DFT results

With DFT-LDA, we obtain for BeCuAgGeTe4 (I-4) (remark: doubtful: it includes the strain energy of another functional's geometry) a BeCu$_{2}$GeTe$_{4}$–BeAg$_{2}$GeTe$_{4}$ mixing energy (I-42m endmembers as reference) of -4.653 meV/atom.